DFT results

- V_O with added H near the a-SiO2/a-InGaZnO4 interface (model 2), 0.5 Å from interface 2 on the amorphous InGaZnO4 side: HSE06 (remark: one site in one model; the passivant doesn't stay bonded at the defect) net spin moment (charge state +3) 0.00 μB, length of the H atom's shortest bond, to O (charge state +3) 0.976 Å, intrinsic atomic orbital (IAO) charge of the H atom (charge state +3) 0.38 e